Formula & Case & Functional & Remark & Result \\
\hline
Al3Sc (L12, Cu3Au structure type), Σ5 (210)[001] symmetric tilt GB, P on Al site & substituting for Al 3.9 Å from the boundary plane, one solute atom per 1.12 nm² & r²SCAN & not checked against measurements & segregation energy E_seg (zero: solute substituting in bulk Al3Sc, negative: bound) -0.28 eV \\
S occupying Al sites at the coincidence-lattice interface of Al3Sc(111) against Ti-terminated TiN(111) & one solute atom per 0.87 nm², matched at 1:4 surface cells, rotated by 0°, TiN strained by -3.4% and -3.4% & GGA-PBEsol & not checked against measurements; an idealized interface, with no sites tried inside the TiN & solute segregation energy to the energetically preferred site from a substitutional site in bulk Al3Sc (negative if bound) -0.80 eV \\
Sc replacing Al at the coincidence interface of Al3Sc(111) with O-terminated α-quartz SiO2(0001) & substituting for Al 0.3 Å from the interface plane, one antisite atom per 0.87 nm², matched at 3:4 surface cells, rotated by 30°, SiO2 strained by 1.7% and 1.7% & r²SCAN & not checked against measurements; an idealized interface, with no sites tried inside the SiO2; the partner has distorted; a lower structure may exist & segregation energy E_seg (zero: solute substituting in bulk Al3Sc, negative: bound) -2.00 eV \\
P substituting for Sc at the coincidence interface of Al3Sc(111) with two sheets of graphene & one solute atom per 0.87 nm², matched at 3:16 surface cells, rotated by 30°, graphene strained by 1.8% and 1.8% & rev-vdW-DF2 & not checked against measurements; an idealized interface, with no sites tried inside the graphene; the solute relaxes over 1 Å off that site & solute segregation energy to the energetically preferred site from a substitutional site in bulk Al3Sc (negative if bound) -1.56 eV \\
Cl substituting for Al at the metastable form of the coincidence interface of Al3Sc(111) with N-terminated wurtzite AlN(000-1) & one solute atom per 1.16 nm², matched at 4:13 surface cells, rotated by 13.9°, AlN strained by 3.2% and 3.2% & RPBE & not checked against measurements; an idealized interface, with no sites tried inside the AlN; the clean interface may be only metastable; the solute relaxes over 1 Å off that site & solute segregation energy to the energetically preferred site from a substitutional site in bulk Al3Sc (negative if bound) -2.08 eV \\
Sc_Al substitutional defect at the Al3Sc(111)/Ru(0001) coincidence-lattice interface & substituting on the most compressed Al site, one antisite atom per 0.87 nm², matched at 3:13 surface cells, rotated by 16.1°, Ru strained by 2.7% and 2.7% & r²SCAN & not checked against measurements; an idealized interface, with no sites tried inside the Ru & segregation energy E_seg (zero: solute substituting in bulk Al3Sc, negative: bound) -0.33 eV \\
Cl substituting for Al at the coincidence interface of Al3Sc(111) with Si-terminated 3C-SiC(111) & one solute atom per 1.16 nm², matched at 4:13 surface cells, rotated by 13.9°, SiC strained by 4.1% and 4.1% & r²SCAN & not checked against measurements; an idealized interface, with no sites tried inside the SiC & solute segregation energy to the energetically preferred site from a substitutional site in bulk Al3Sc (negative if bound) -1.74 eV \\